Calculated properties

rev-vdW-DF2//r2SCAN+rVV10 gives the reaction Mo(cht)(CO)3 → C10H7MoO3* + H* (by C-H scission; Mo(cht)(CO)3 = tricarbonyl(cycloheptatriene)molybdenum) at a full inhibitor layer of 3-hexyne (bound by hexyne → C6H9* + ½ H2; 3.4 per nm²) on clean (110) facet of W (in-plane cell area 1.48 nm²) (remark: not checked against measurements; the top may be a constrained point on the way into the layer) an E_TS − E(separated reactants) of 2.69 eV. r2SCAN+rVV10 gives the reaction [C4H9S]* + AlHMe2 → Me* + [C4H9S]AlHMe (AlHMe2 = hydridodimethylaluminium) at a full inhibitor layer of butanethiol (bound by BuSH → C4H9S* + ½ H2; 5.6 per nm²) on clean (100)-oriented TiN surface (in-plane cell area 1.78 nm²) (remark: not checked against measurements; other bonds change too; the reference layer relaxed to a lower form; the top may be a constrained point on the way into the layer) an E_TS − E(separated reactants) of 0.84 eV. optB88-vdW//r2SCAN+rVV10 predicts that the reaction [C4H9S]* + HfCp2Me2 → Me* + [C4H9S]Hf(C5H5)2Me (HfCp2Me2 = bis(cyclopentadienyl)dimethylhafnium) at a full inhibitor layer of butanethiol (bound by BuSH → C4H9S* + ½ H2; 5.7 per nm²), less one molecule per cell, on clean (0001) facet of Ru (in-plane cell area 1.57 nm²) (remark: not checked against measurements; a higher saddle may lie on the way; from a constrained structure, not a true saddle) has an E_TS − E(separated reactants) of 2.33 eV and a ΔE‡ (from the adsorbed state) of 3.23 eV. HSE06-D3(BJ)//r2SCAN+rVV10 gives the reaction O-H* + HfCpCl3 → O-Hf(C5H5)Cl2* + HCl (HfCpCl3 = trichloro(cyclopentadienyl)hafnium) at a full inhibitor layer of acetylacetone (enol) (bound by Hacac + OH* → C5H7O2* + H2O; 3.3 per nm²) on amorphous HfO2 surface with an OH density of 6.7 nm⁻² (in-plane cell area 1.19 nm²) (remark: not checked against measurements; a surface atom is drawn up, over an unknown barrier; an unconfirmed saddle; one patch of a glass that a learned potential made) an E_TS − E(separated reactants) of 1.53 eV and a TS energy on the inhibited surface relative to that on the uninhibited surface, each at its best site of 2.94 eV. rev-vdW-DF2//r2SCAN+rVV10 predicts that the reaction O-H* + Hf(NMe2)4 → O-Hf(NMe2)3* + HNMe2 (with further changes of bonds; Hf(NMe2)4 = tetrakis(dimethylamido)hafnium) on OH/H2O-terminated GaN(0001), with OH on 3/4 and H2O on 1/4 of the topmost Ga atoms (in-plane cell area 1.05 nm²) (remark: r2SCAN+rVV10 missed its lab check on barriers; a lower path may exist; the polar slab has an unscreened field; the slab has a lower form) has an E_TS − E(separated reactants) of -0.49 eV. r2SCAN+rVV10 gives the reaction HfCp(OMe)3 → Hf(C5H5)(OMe)2* + OMe* (HfCp(OMe)3 = (cyclopentadienyl)trimethoxohafnium) at a full inhibitor layer of acetylacetone (enol) (bound by Hacac → C5H7O2* + ½ H2; 2.7 per nm²), less one molecule per cell, on clean (111) facet of Cu (in-plane cell area 1.48 nm²) (remark: not checked against measurements; a lower path may exist; the inhibitors move aside, over an unknown barrier) an E_TS − E(separated reactants) of -0.30 eV, a ΔE‡ (from the adsorbed state) of 0.63 eV and a TS energy on the inhibited surface relative to that on the uninhibited surface, each at its best site of 0.45 eV. rev-vdW-DF2//r2SCAN+rVV10 gives the reaction Hf(NMe2)4 → C8H23HfN4* + H* (by C-H scission; Hf(NMe2)4 = tetrakis(dimethylamido)hafnium) at a full inhibitor layer of butanethiol (bound by BuSH → C4H9S* + ½ H2; 6.5 per nm²) on bare NiAl(110) (0.92 nm² cell) (remark: not checked against measurements; a surface atom is drawn up, over an unknown barrier; from a constrained structure, not a true saddle; the inhibitors move aside, over an unknown barrier) an E_TS − E(separated reactants) of 6.36 eV and a TS energy on the inhibited surface relative to that on the uninhibited surface, each at its best site of 7.48 eV. optB88-vdW//r2SCAN+rVV10 predicts that the reaction O-[C4H12NSi]* + HfCl4 → O-HfCl3* + [C4H12NSi]Cl at a full inhibitor layer of bis(dimethylamino)dimethylsilane (bound by SiMe2(NMe2)2 + H* → SiC4H12N* + C2H7N; 2.0 per nm²), less one molecule per cell, on a-MoO3 surface (4.1 OH nm⁻²) representing the native oxide of molybdenum (in-plane cell area 1.46 nm²) (remark: not checked against measurements; a surface atom is drawn up, over an unknown barrier; from a constrained structure, not a true saddle; one patch of a glass that a learned potential made; the reference layer relaxed to a lower form) has an E_TS − E(separated reactants) of 0.45 eV and a ΔE‡ (from the adsorbed state) of 1.72 eV. HSE06-D3(BJ)//r2SCAN+rVV10 predicts that the reaction O-H* + Ru(EtCp)2 → O-Ru(EtCp)* + EtCpH (Ru(EtCp)2 = bis(ethylcyclopentadienyl)ruthenium) at a full inhibitor layer of (tert-butyl)(dimethylamino)dimethylsilane (bound by SiMe2(tBu)(NMe2) + H* → SiC6H15* + C2H7N; 2.1 per nm²), less one molecule per cell, on amorphous SiO2 surface with an OH density of 4.1 nm⁻² (in-plane cell area 1.45 nm²) (remark: not checked against measurements; a higher saddle may lie on the way; an unconfirmed saddle; one patch of a glass that a learned potential made; the slab has a lower form) has an E_TS − E(separated reactants) of 1.74 eV and a ΔE‡ (from the adsorbed state) of 2.73 eV. optB88-vdW//r2SCAN+rVV10 gives the reaction O-H* + MoF6 → O-MoF5* + HF (with that O pulled off the surface in the product's settled form) on hydroxyl-covered wurtzite ZnO(0001) (bridging OH coverage 5.6 nm⁻²) (in-plane cell area 1.08 nm²) (remark: r2SCAN+rVV10 missed its lab check on barriers; the polar slab has an unscreened field; the saddle may be that of another motion) an E_TS − E(separated reactants) of -2.05 eV and a highest barrier measured from an on-path minimum of 1.24 eV. r2SCAN+rVV10 predicts that the reaction Mo(PhEt)2 → C16H19Mo* + H* (by C-H scission; Mo(PhEt)2 = bis(ethylbenzene)molybdenum) on bare C54-TiSi2(001) (1.57 nm² cell) (remark: this method missed its lab check on barriers; a higher saddle may lie on the way; a structure isn't fully relaxed; crowded by its periodic images; the slab has a lower form) has an E_TS − E(separated reactants) of -2.37 eV. rev-vdW-DF2//r2SCAN+rVV10 predicts that the reaction [C4H9S]* + MoO2Cl2 → Cl* + [C4H9S]MoO2Cl at a full inhibitor layer of butanethiol (bound by BuSH → C4H9S* + ½ H2; 5.0 per nm²), less one molecule per cell, on Mo(110), with half a layer of O in threefold hollows (2×1) (1.82 nm² cell) (remark: not checked against measurements; from a constrained structure, not a true saddle; the products lie above the transition state; the reference layer relaxed to a lower form; the top may be a constrained point on the way into the layer) has an E_TS − E(separated reactants) of -0.36 eV. rev-vdW-DF2//r2SCAN+rVV10 gives the reaction [C5H4N]* + Ru(tmm)(CO)3 → [C5H4N]Ru(tmm)(CO)2* + CO (Ru(tmm)(CO)3 = tricarbonyl(trimethylenemethane)ruthenium) at a full inhibitor layer of pyridine (bound by pyridine → C5H4N* + ½ H2; 4.2 per nm²), less one molecule per cell, on bare Pt(111) (1.67 nm² cell) (remark: not checked against measurements; from a constrained structure, not a true saddle) an E_TS − E(separated reactants) of 3.38 eV and a ΔE‡ (from the adsorbed state) of 3.84 eV. rev-vdW-DF2//r2SCAN+rVV10 gives the reaction N-H* + Ru(EtCp)2 → N-Ru(EtCp)* + EtCpH (Ru(EtCp)2 = bis(ethylcyclopentadienyl)ruthenium) at a full inhibitor layer of 1,2-ethanedithiol (bound by ethanedithiol + NH2* → C2H5S2* + NH3; 3.4 per nm²) on NH2/NH-terminated amorphous Si3N4 (4.3 NH2/nm², 4.3 NH/nm²) (in-plane cell area 1.16 nm²) (remark: not checked against measurements; an unconfirmed saddle; its edge-sharing tetrahedra may be unusually reactive; one patch of a glass that a learned potential made; the reference layer relaxed to a lower form; the slab has a lower form) an E_TS − E(separated reactants) of 2.63 eV and a TS energy on the inhibited surface relative to that on the uninhibited surface, each at its best site of 1.01 eV. optB88-vdW//r2SCAN+rVV10 predicts that the reaction [C6H6N]* + Ta(NMe2)5 → NMe2* + [C6H6N]Ta(NMe2)4* (Ta(NMe2)5 = pentakis(dimethylamido)tantalum) at a full inhibitor layer of aniline (bound by aniline → C6H6N* + ½ H2; 3.9 per nm²) on uncovered cubic TaN(100) in a distorted form (in-plane cell area 1.54 nm²) (remark: not checked against measurements; from a constrained structure, not a true saddle; its electronic state is in doubt; the ideal slab's distortion is peculiar to this cell) has an E_TS − E(separated reactants) of 6.80 eV and a ΔE‡ (from the adsorbed state) of 7.72 eV. r2SCAN+rVV10 predicts that the reaction O-H* + Hf(NMe2)4 → O-Hf(NMe2)3* + HNMe2 (Hf(NMe2)4 = tetrakis(dimethylamido)hafnium) at a full inhibitor layer of acetylacetone (enol) (bound by Hacac + OH* → C5H7O2* + H2O; 2.5 per nm²), less one molecule per cell, on disordered RuO2 layer on Ru(0001), with 3.8 OH per nm² (a model of ruthenium's native oxide) (1.57 nm² cell) (remark: not checked against measurements; an unconfirmed saddle; one patch of a glass that a learned potential made; other bonds change too) has an E_TS − E(separated reactants) of -1.64 eV and a TS energy on the inhibited surface relative to that on the uninhibited surface, each at its best site of 1.69 eV. HSE06-D3(BJ)//r2SCAN+rVV10 predicts that the reaction Ru(EtCp)* + H2 → RuH* + EtCpH on amorphous Al2O3 surface with an OH density of 7.2 nm⁻² and chemisorbed O-Ru(EtCp)* formed when Ru(EtCp)(dmpd) reacts at O-H* and releases Hdmpd (in-plane cell area 1.11 nm²) (remark: not checked against measurements; from a constrained structure, not a true saddle; one patch of a glass that a learned potential made; the reference surface relaxed to a lower form; the slab has a lower form) has an E_TS − E(separated reactants) of 0.65 eV.